Calculated properties

When Co3Cu3Sn2 in R-3m is calculated with PET-OMat-S (machine-learned potential) (remark: without LO-TO splitting), the highest zone-center phonon is 224 cm-1.
We ran HSE on Na2NiAlF7 in Imma (+3.6% shear strain between [100] and [001]) and found that its magnetic moment is 0.18 μB/atom. Measurements on unstrained Na2NiAlF7 (Imma) find a saturation moment per atom of 0.0136 μB (spontaneous moment, extrapolated to 0 K, magnetisation).
We ran HSE on a 2D sheet of TiS₂ and found that its ionization potential is 6.20 eV.
When K₁₀N₃I in P6̄m2 (ε_[0001] = +3.6%, uniaxial) is calculated with GGA-PBEsol, the lattice constant a is 10.31 Å, the lattice constant c is 5.629 Å, the density is 1.793 g/cm³, the mean distance to the nearest neighbour is 2.915 Å, the shortest distance from I to its first shell of neighbours is 4.025 Å and the longest distance from I to its first shell of neighbours is 4.025 Å.